Simulation summary

The (110) surface of Ba5AgZn4 in P4/mmm (8.5 Å film) was studied in hybrid DFT (HSE06), where its work function equals 2.46 eV.